Simulation summary

Si²⁺–O–Si³⁺ diffusion path of Ge across bridge #12 (134° angle at O) at the model D Si(110)–SiO₂ interface | HSE06 (CP2K, on a learned potential's structure, auxiliary basis: admm-tz2p, spin orbit: False) | activation barrier Ea for the diffusion jump 0.68 eV
C migration along the Si⁰–Si²⁺–O path at the Si(001)/SiO₂ interface (model A, entry 38, Si–Si distance 2.34 Å, Si–O–Si angle 143°) | r2SCAN (VASP, relaxed, force limit: 0.015) | activation barrier Ea for the diffusion jump 3.89 eV